Computed values

crystal; space group; functional; remark; energy difference ΔE with respect to the Pbcm phase [meV per atom]
hexagonal TlF; P6_3/mmc, no. 194; LDA; doubtful: it includes the strain energy of another functional's geometry; 108.4